Calculated properties

an adlayer of CH on Co(0001), 0.85 nm² cell / rev-vdW-DF2 (remark: not checked against measurements) / mean formation energy per adsorbate (1.2 per nm², against CH4(g) and H2(g)) 1.01 eV / mean formation energy per adsorbate (4.7 per nm², against CH4(g) and H2(g)) 0.97 eV / mean formation energy per adsorbate (7.1 per nm², against CH4(g) and H2(g)) 0.97 eV / mean formation energy per adsorbate (10.6 per nm², against CH4(g) and H2(g)) 1.05 eV / mean formation energy per adsorbate (14.1 per nm², against CH4(g) and H2(g)) 1.16 eV / mean formation energy per adsorbate (16.5 per nm², against CH4(g) and H2(g)) 1.28 eV
gas-phase reaction CoCp2 + H2O → CoCp(OH) + CpH / transition-state theory on ωB97M(2)//PBE0-D3(BJ) (remark: not checked against measurements; the saddle lies below the separated products; far from the other functionals; a ground state's spin is unsure; the products need a change of spin; the barrier from the reactants' complex may be much higher) / log10 of the rate per molecule in s⁻¹ under 100 Pa of the co-reactant (200 °C) -15.5 / log10 of the rate per molecule in s⁻¹ under 100 Pa of the co-reactant (300 °C) -12.3 / log10 of the rate per molecule in s⁻¹ under 100 Pa of the co-reactant (400 °C) -10.0
porous organosilica glass (SiCOH) with Me/Si = 2/3 (simulation cell: Si$_{27}$C$_{18}$O$_{45}$H$_{54}$), one Ar atom, at one cell's bottleneck, centred 2.87 Å from the nearest atom of the undisturbed glass, closest contact Ar to H 2.98 Å, at the transition state / r2SCAN+rVV10 (remark: the glass is a bond-switching model; the top is approximate, as no saddle converged) / Bader charge of Ar 0.00 e / largest displacement of an atom of the glass 0.15 Å / strain energy of the glass 0.00 eV
ReF$_{6}$ + Al(CH$_{3}$)$_{3}$ → Re(CH$_{3}$)F$_{5}$ + Al(CH$_{3}$)$_{2}$F TS (ligand exchange, gas phase), doublet path / ωB97X-D3(BJ) / Re-F distance (breaking bond) 1.92 Å / Re-F Mayer bond order (breaking bond) 0.72 / Al-C distance (breaking bond) 1.99 Å / Al-C Mayer bond order (breaking bond) 0.94 / Re-C distance (forming bond) 3.27 Å / Re-C Mayer bond order (forming bond) 0.17
(2×1) Si(100) with one hydrogen atom chemisorbed on each atom of the surface dimers, etch step (*Si)2(*SiH)CF + HF(g) → (*Si)2CHF + *SiHF (HF breaking the C-Si dimer bond; C in place of the reacting Si atom), 1.18 nm² cell / r2SCAN+rVV10 / change in the cell's outward dipole (at the transition state, from the surface before the step) -0.10 e Å / Hirshfeld charge of the reacting C atom (at the transition state) -0.13 e / Hirshfeld charge of the reacting Si atom (at the transition state) 0.20 e / Hirshfeld charge of the reacting F atom (at the transition state) -0.16 e / Hirshfeld charge of the reacting H atom (at the transition state) 0.08 e / change in the cell's outward dipole (with the products adsorbed, from the surface before the step) -0.01 e Å
α-quartz SiO$_{2}$(0001) surface with a geminal silanol density of 9.7 nm⁻², ordered monolayer of the aminosilane C16H34F3NSi (O-H* + R-SiMe2(NMe2) → O-SiMe2R* + HNMe2, R = 12,12,12-trifluorododecyl), 2.44 molecules per nm², 2 per cell / rev-vdW-DF2 (remark: this kind of calculation missed its lab check; such tilts were far too large) / mean tilt of the tails from the surface normal 58.5 degrees
amorphous TiO$_{2}$ with 4.1 OH/nm², reaction MoF6 → MoF5* + F*, 1.46 nm² cell, gas at 10 Pa / transition-state theory on ωB97M-V//r2SCAN+rVV10 (remark: r2SCAN+rVV10 missed its lab check on sticking probabilities; a lower path may exist; one patch of a glass that a learned potential made; the product can fall back, so it assumes a further step that takes 1 s) / log10 of the net rate per site in s⁻¹, ignoring competing reactions (150 °C) 2.3 / log10 of the net rate per site in s⁻¹, ignoring competing reactions (250 °C) -0.5 / log10 of the net rate per site in s⁻¹, ignoring competing reactions (350 °C) -2.4 / log10 of the net rate per site in s⁻¹, ignoring competing reactions (450 °C) -3.8
4H-SiC:As (P63mc, [As] = 3.0×10²¹ cm⁻³, 6.25% of Si sites), periodic array of neutral dopants, site beside 4 C (quasi-cubic), at the undoped r2SCAN lattice, site symmetry 3m, no spin-orbit coupling / HSE06 on r2SCAN geometries (remark: not checked against measurements; another form is close in energy, and other methods may prefer it) / Fermi level above the conduction band edge (undoped host with as many electrons in rigid bands) 0.547 eV / density of states at the Fermi level (undoped host with as many electrons in rigid bands) 1.1e+22 per eV per cm³
interstitial C at the asymmetric 52.2° grain boundary (3 -4 0)/(2 -11 10) (Σ75) in bcc Mo, site ranked 87 of 140 from the most stable by a learned potential, 0.67 solute atoms per nm² / GGA-PBEsol (remark: not checked against measurements) / segregation energy from its most stable site in bulk Mo (negative if bound) -0.64 eV
InGaZnO$_{4}$ quenched into the amorphous state at 3 K ps⁻¹, Ga atom (bonded to 4 O at 1.81 to 1.88 Å) (the lower in coupling of 2 such), defect-free, quenched sample 5 / LAK on r2SCAN geometries (remark: such values missed their lab check; a learned potential made the glass) / quadrupole coupling C_Q of ⁷¹Ga -17.2 MHz
bare TiN(100) versus amorphous SiO$_{2}$ with 4.1 OH per nm², initial uptake of HfCl4 after the inhibitor pyridine (100 Pa; a full layer wherever it stays), precursor at 10 Pa / transition-state theory on r2SCAN+rVV10 (no better than guessing on published processes) (remark: this method missed its lab check on sticking probabilities; first steps on ideal surfaces, not a film's selectivity; one patch of a glass that a learned potential made; the limits are for a further step that takes 1 s or no time; the slab has a lower form; this approach missed its lab check on selectivity; uptake on TiN(100) is rough) / lower limit of log10 of the uptake rate on TiN(100) over that on SiO2 (250 °C) -16.9 / lower limit of log10 of the uptake rate on TiN(100) over that on SiO2 (350 °C) -16.9 / upper limit of log10 of the uptake rate on TiN(100) over that on SiO2 (250 °C) -15.0 / upper limit of log10 of the uptake rate on TiN(100) over that on SiO2 (350 °C) -13.1
the gas-phase ion-pair formation e⁻ + ScF3 → ScF2⁺ + F⁻ + e⁻ / B2GP-PLYP-D3(BJ)//ωB97X-D3(BJ) (remark: not checked against measurements) / thermochemical threshold energy at 0 K 10.49 eV
AlN(10-10), with one NH2 on each top Al and one H on each top N, reaction N-H* + N-AlMe2* → (N)2AlMe* + CH4 (later ligand exchange; following N-H* + AlMe3 → N-AlMe2* + CH4; the grafted Al is bonded to one N and one NH2 of the surface), 0.93 nm² cell / HSE06-D3(BJ)//r2SCAN+rVV10 (remark: r2SCAN+rVV10 missed its lab check on barriers; a higher saddle may lie on the way; a lower path may exist) / activation barrier 1.63 eV / reverse barrier (from the adsorbed products) 1.02 eV
4H-CSi, substitutional B impurity at the Si site paired with a substitutional B impurity at the Si site (BSi–BSi), 4H polytype, charge -1, spin 1/2, on the hexagonal site of Si and the hexagonal site of Si, about C1 symmetry / r2SCAN on HSE06 geometries / net spin on all the B atoms 0.03 electrons / net spin on all the C atoms 0.91 electrons / net spin on all the Si atoms 0.06 electrons
interstitial C at the asymmetric 53° grain boundary (12 -10 -2 3)/(-4 -6 10 13) in hcp Ru, site ranked 90 of 123 from the most stable by a learned potential, 0.77 solute atoms per nm² / PBEsol + Landauer transport (remark: the same calculation in r2SCAN missed its lab check on pure metals' clean boundaries) / specific resistance added to the clean boundary's 0.021 fΩ m² / specific resistance 0.809 fΩ m² / mean electron reflection probability (incident from the (12 -10 -2 3) grain) 52.5 % / mean electron reflection probability (incident from the (-4 -6 10 13) grain) 59.6 % / Landauer conductance per area 0.6933 ×10¹⁵ S/m²
aminated monoclinic HfO2(001), with 3.8 bridging NH2 and 3.8 bridging OH per nm², O atom (in C5H7O2; bonded to C, and to Hf of the surface) of reacted acetylacetone (enol) (split into C5H7O2 (on Hf) and H (on N)), coverage 0.95 per nm² / r2SCAN ΔSCF on r2SCAN+rVV10 geometries (remark: not checked against measurements; the surface is metastable, as it has a lower form; other products may be lower) / core-level O 1s binding-energy shift (relative to O bonded to C in gaseous Hacac) -0.69 eV / initial-state part of the O 1s shift (relative to O bonded to C in gaseous Hacac) 0.69 eV / final-state (screening) part of the O 1s shift (relative to O bonded to C in gaseous Hacac) -1.38 eV
cubic AlNi in Pm-3m, step running along the [1-10] direction on the (110) facet, unreconstructed, one layer high / GGA-PBEsol (remark: not checked against measurements; not resolved from the numerical error) / step-step repulsion coefficient A (in an energy per length of A/w² for terraces of width w) 365 meV Å
layered hexagonal (held flat) Al0.67Sc0.33N with Mg on 6.25% of the cation sites and compensating vacancies on 2.08% of the N sites, stress-free, one quasi-random Al29Sc16Mg3N47 cell / GGA-PBEsol (remark: not checked against measurements) / lattice constant a 3.460 Å / lattice constant c 4.270 Å
aqueous Si–H oxidation of SiF$_{3}$-H with HO$_{2}$⁻ as the oxidizing agent, 3 further explicit waters, etchant at 1 mol/L, multistep oxidation / ωB97M-V/SMD//B3LYP-D4 (remark: this method missed its lab check; no saddle was found, so a constrained structure stands in for it) / electronic energy of the first transition state relative to the separated reactants (Si-O forms) -22.2 kJ/mol
the reaction SiCl4* → SiCl3* + Cl* on Rh(211) / r2SCAN+rVV10//rev-vdW-DF2 (remark: the same calculation in rev-vdW-DF2 missed its lab check; the saddle is mainly another motion than the bond's breaking; the slab's lower magnetic state isn't used; further bonds break past the saddle) / activation barrier from the adsorbed reactant 0.09 eV / energy of the transition state relative to the gas-phase reactant -1.00 eV
the aqueous cleavage of the Si-Cl bond of Si(SiH3)3-Cl (a cluster model of silicon after a halogen's etch) by F⁻, no further explicit waters, etchant at 1 mol/L, direct path with no adduct / B3LYP-D4/C-PCM (remark: this method missed its lab check; rough, as its top isn't a saddle; with so few waters the separated reactants lie too high, so the etchant seems too reactive) / Gibbs energy rise at 25 °C (between the two points that set ωB97M-V's barrier) 23.4 kJ/mol
wurtzite CdS in P6$_{3}$mc, interstitial Co (Co$_\text{i}$) / HSE (remark: a lower state may be missing; less sure for a partly filled d or f shell; this method missed its lab check) / transition level above valence band (+2/+1) 0.99 eV / transition level below conduction band (+2/+1) 1.24 eV
isolated neutral Na–Pb atom pair, lowest electronic state found, relative to the separate atoms / scalar-relativistic LDA (remark: not checked against measurements; lacks spin-orbit coupling, which matters here) / interaction energy (2.6 Å apart) -1.175 eV
CuAu-ordered GaAlAs2 in P-4m2, interstitial W, an ordered alloy, in the growth that favours it most, with chemical potentials relative to the elements of 0 eV for W / r2SCAN with HSE06 band edges (remark: a lower state may be missing; an unsure finite-size correction; not checked against measurements) / formation energy with Fermi level at valence band top (charge +3) 3.26 eV